Simulation summary

GGA-PBEsol run on AlMnLa2O6 (P4/mmm), at 16 GPa finished: net magnetic moment = 0.25 μB per atom
GGA-PBEsol run on MnTa4S8 (P63/mmc) (remark: not the ground state) finished: net magnetic moment = 0.26 μB per atom
GGA-PBEsol run on CrCdO2 (Cmmm) finished: net magnetic moment = 0.07 μB per atom
r²SCAN run on MnCdSeTe (Cm), -1.5% uniaxial strain along [100] finished: net magnetic moment = 0.00 μB per atom